{"compound": "polar orthorhombic ZrO₂ (space group 29) with cation-site Ba at 6.25% and compensating O vacancies on 3.12% of the O sublattice", "system": "(111) film with εxx = εyy = 0% in the film plane, one Zr₃₀Ba₂O₆₂ SQS supercell, homogeneous reversal via space group Pbcm, O atoms traversing the cation planes", "method": "HSE06 on r2SCAN+rVV10 geometries", "remark": "not checked against measurements", "polarization switching barrier [meV per formula unit]": 135.8}